DFT results

Within HSE06 on r²SCAN geometries, an O atom (of a hydroxyl; neighbours In at 2.11 Å (which has 4 O), In at 2.18 Å (6 O); H at 0.992 Å; 0.99 Å from the defect) at an O vacancy holding two H (charge +2; as one H on metal and a hydroxyl; the missing O was bonded to 2 In and 2 Zn; nearest metals Zn at 1.9 Å, In at 2.0 Å, In at 2.3 Å, Zn at 3.0 Å and Zn at 3.5 Å) in amorphous In-Zn-O with In:Zn = 1:2 (remark: such values missed their lab check; a learned potential made the glass; the sign means little, as η is near 1) is found to have a ¹⁷O quadrupole coupling constant (C_Q) of 5.78 MHz and a quadrupole asymmetry parameter η of 0.82.

Within binary-encounter-Bethe (BEB) theory on Hartree-Fock orbitals with an ωB97M-V threshold, gaseous Ni(NH2) (name: amidonickel) (remark: not checked against measurements; Hartree-Fock's electronic state may differ from DFT's) is found to have a σ<sub>ion</sub> (total, electron impact, 8 eV) of 0.0832 Å², a σ<sub>ion</sub> (total, electron impact, 10 eV) of 0.466 Å², a σ<sub>ion</sub> (total, electron impact, 12 eV) of 1.01 Å², a σ<sub>ion</sub> (total, electron impact, 15 eV) of 1.75 Å², a σ<sub>ion</sub> (total, electron impact, 20 eV) of 2.85 Å² and a σ<sub>ion</sub> (total, electron impact, 30 eV) of 4.36 Å².

Within B2GP-PLYP-D3(BJ)//ωB97X-D3(BJ), the gas-phase dissociation GeMe2Et → GeMeEt + CH3 (remark: not checked against measurements) is found to have a bond dissociation energy at 0 K of 2.05 eV.

the aqueous cleavage of the Si-O bond of SiF3-OSi(CH3)3 (a cluster model of a silylated oxide or low-k film) by H3PO4 (3 additional explicit water molecules, 1 M etchant, associative mechanism) was studied in B3LYP-D4/C-PCM (remark: this method missed its lab check), where its Gibbs energy change at 25 °C on going from the structure at the foot of the ωB97M-V barrier to the one at its top equals 54.7 kJ/mol.

Within HSE06 ΔSCF on r²SCAN+rVV10 geometries, a Hf atom (bonded to 4 Cl, and to 2 F of the surface) of intact adsorbed HfCl4 on fluorinated m-HfO<sub>2</sub>(-111) slab with 18.3 F atoms per nm² of surface (adsorption density 0.76 nm⁻²) (remark: its lab check passed, but had no case like this; the surface is metastable, as it has a lower form; partly dissociated, with a bond stretched by over 18%; a bond of the surface opens; less sure for a transition metal in a compound) is found to have a Hf 4f7/2 binding energy shift relative to the substrate peak of -0.18 eV.

an Ta(100) substrate with a pseudomorphic V coating was studied in r²SCAN+rVV10, where its ε<sub>∥</sub> vs. own bcc (100) (+ tensile, − compressive) equals 10.7 %.

SiClN(CH<sub>3</sub>)<sub>2</sub>* → SiN(CH<sub>3</sub>)<sub>2</sub>* + Cl* on Si-terminated TiSi(210) (b < c < a) was studied in optB88-vdW//rev-vdW-DF2 (remark: not checked against measurements), where its surface reaction energy ΔE, each adsorbate in its own cell equals -0.10 eV.

O<sub>i</sub>–O<sub>C</sub> in 4H-carborundum (4H polytype, charge +1, spin 1/2, on the hexagonal site of C, about Cs symmetry, nucleus: Si with 4 C at 1.87 to 1.89 Å, 2.98 Å from the atom with the most spin) was studied in PBEsol on HSE06 geometries (remark: this charge is never the stable one), where its net spin within the atom's Voronoi cell equals 0.030 electrons.

gadolinium- and tantalum-codoped HfO<sub>2</sub>, space group Pbcn (No. 60), cation-site fractions 6.25% Gd and 6.25% Ta (0 GPa, Hf<sub>28</sub>Gd<sub>2</sub>Ta<sub>2</sub>O<sub>64</sub> quasirandom supercell, single configuration) was studied in r²SCAN+rVV10 (remark: not checked against measurements), where its shortest edge length of the pseudo-cubic unit cell equals 4.933 Å, its b<sub>pc</sub> (a<sub>pc</sub> ≤ b<sub>pc</sub> ≤ c<sub>pc</sub>) equals 5.207 Å and its long-axis lattice parameter of the pseudocubic cell equals 5.708 Å.

Within r²SCAN+rVV10, EtOH adsorbed on bare Si(100), with buckled dimers (p(2×2)) (coverage 0.85 per nm², intact) is found to have a shortest adsorbate–surface O–Si distance of 1.89 Å, a maximum change in C–O bond length upon adsorption of 0.056 Å and a maximum change in O–H bond length upon adsorption of 0.012 Å.

Within binary-encounter-Bethe (BEB) theory on Hartree-Fock orbitals with an ωB97M-V threshold, gaseous Ru(EtCp)(dmpd) (name: (2,4-dimethylpentadienyl)(ethylcyclopentadienyl)ruthenium (DER)) (remark: not checked against measurements; Hartree-Fock's electronic state may differ from DFT's) is found to have an ionization rate constant K<sub>iz</sub> for Maxwellian electrons at T<sub>e</sub> = 2 eV of 1.8e-15 m³/s, an ionization rate constant K<sub>iz</sub> for Maxwellian electrons at T<sub>e</sub> = 3 eV of 1.1e-14 m³/s, an ionization rate constant K<sub>iz</sub> for Maxwellian electrons at T<sub>e</sub> = 5 eV of 5.7e-14 m³/s and an ionization rate constant K<sub>iz</sub> for Maxwellian electrons at T<sub>e</sub> = 10 eV of 2.7e-13 m³/s.

Within ωB97M-V//ωB97X-D3(BJ), the gas-phase dissociation MnCp(NH2)⁻ → Mn(NH2)⁻ + Cp (remark: not checked against measurements) is found to have a D(0 K) of 2.73 eV.

Within LAK with a full core hole on r²SCAN geometries, an O atom (neighbours Ga at 1.90 Å (which has 4 O), Zn at 1.96 Å (3 O), Zn at 2.08 Å (4 O), In at 2.26 Å (5 O); 2.98 Å from the defect) at an O vacancy (charge +2; the missing O was bonded to 1 In and 2 Zn; nearest metals Zn at 2.2 Å, In at 2.6 Å, Zn at 2.9 Å, Zn at 3.2 Å and In at 3.2 Å) in amorphous phase of In-Ga-Zn-O with 3:1:2 cation stoichiometry (remark: such values missed their lab check; a learned potential made the glass) is found to have an O K-edge XANES onset shift (same atom, with defect minus without) of 0.28 eV and a shift of the intensity-weighted mean energy of the O K-edge absorption vs. the same atom with the defect absent of 0.01 eV.

The point defect N<sub>O</sub> in corundum-type gallium sesquioxide (charge state -1, free-carrier scattering neglected, defect concentration 1 × 10²⁰ cm⁻³, directionally averaged) was studied in PBEsol (partly with r²SCAN force constants) + T-matrix and Boltzmann transport (remark: the same calculation in r2SCAN missed its lab check on dopants that give free carriers), where its κ<sub>L</sub> (300 K, defect mass perturbation only) equals 15.2 W/m·K.

the F_O defect in a-In-Ga-Zn-O with a cation ratio of In:Ga:Zn = 1:4:1 (O site originally coordinated by two Ga (1.87, 2.10 Å) and one In (2.18 Å), Fermi level at the CBM, referenced to ½F<sub>2</sub> and ½O<sub>2</sub>) was studied in HISS (remark: a learned potential made the glass; not checked against measurements; one site in one model), where its E<sub>f</sub> (q = +1) equals -1.19 eV and its E<sub>f</sub> (q = -1) equals 0.19 eV.

Within PBE0-D3(BJ) on r²SCAN+rVV10 geometries, one CO2 molecule in amorphous SiBCN with 8% H (modelled as Si28B24N54C8H10) (remark: not checked against measurements; the glass is a bond-switching model; for the intact gas, which may also react with the glass; may be too low, as a cell with no path isn't counted; in some cells the gas reacts beyond the saddle) is found to have an overall permeation barrier along the optimal minimum-energy path (MEP) through the glass, referenced to the isolated gas species (3-cell median) of 0.78 eV and an energy barrier for diffusion along the easiest path through the glass (highest point minus lowest-energy site, median of 3 supercells) of 1.28 eV.

Within ωB97X-D3(BJ), gaseous RhH(CH2CHCH2)(OH)(CO) is found to have a permanent dipole moment of 3.86 D.

the F_O defect in a-In-Ga-Zn-O with a cation ratio of In:Ga:Zn = 1:3:6 (O site, pre-defect nearest-neighbor distances 1.92 Å (Zn), 1.97 Å (Zn), 2.03 Å (Ga), 2.23 Å (In)) was studied in r2SCAN (remark: a learned potential made the glass; not checked against measurements; one site in one model; a lower form of another sort isn't counted), where its ΔE for filling V_O with ½F<sub>2</sub> (q = 0 → +1, E<sub>F</sub> = E<sub>CBM</sub>, negative if favorable) equals -4.45 eV.

a vacant N site near the interface of SiO<sub>2</sub> on both polar faces of GaN (5.9-Å depth in GaN relative to interface 2, (000-1) (N-polar) GaN face adjoining SiO<sub>2</sub>, bonded to 4 Ga atoms) was studied in TASK (remark: one site in one model; not converged with the cell's size; an unsure charge correction; the same calculation in HSE06 missed its lab check), where its ε(+3/+1) − E<sub>VBM</sub>, GaN equals 0.11 eV.

the reaction SiH3Cl* → SiH2Cl* + H* on Cu(111) was studied in rev-vdW-DF2 (remark: not checked against measurements), where its surface reaction energy ΔE, each adsorbate in its own cell equals -0.43 eV.

Within rev-vdW-DF2, the band of the O-H stretch of weakly hydrogen-bonded OH bonded to Si (one mode per cell) at the reacting site before the step O-H* + Si(nPr)Cl3 → O-Si(nPr)Cl2* + HCl on SiO<sub>2</sub>(101) (α-cristobalite, 4.9 single silanols/nm²) (1.6 nm² surface cell) (remark: not checked against measurements) is found to have a surface-normal component of the infrared intensity per cell of 17 km/mol.

gaseous Sn(iPr-fmd)2 (iPr-fmd: N,N'-diisopropylformamidinato) was studied in PBE0-D3(BJ), where its shortest Sn–N bond distance between the central atom and a ligand equals 2.188 Å, its upper end of the range of central Sn to ligand N distances equals 2.451 Å, its IAO net atomic charge on the central tin atom equals 0.70 e and its QTAIM atomic charge q(Sn) at the central atom equals 1.24 e.

Within PBEsol on r²SCAN geometries, manganese hopping between interstitial positions in tungsten monocarbide (space group P-6m2, hexagonal) (remark: not checked against measurements) is found to have an in-plane migration barrier, (001) plane of 2.77 eV, an upper-bound activation energy for migration in three dimensions of 4.40 eV and a transition-state solution energy of Mn, highest saddle, vs. elemental bulk Mn of 9.29 eV.

Within PBEsol, a random distribution of interstitial carbon in copper dialuminide (space group I4/mcm, tetragonal) (concentration of 11.9 per 100 host sites) is found to have an rms displacement u<sub>rms</sub> of atoms from their lattice sites of 0.28 Å, a largest principal strain against the perfect crystal at equal volume (in any cell, uncertain by up to 2 points) of 2.4 %, a mean number of aluminum neighbours around an interstitial of 4.9 and a mean number of copper neighbours around an interstitial of 0.4.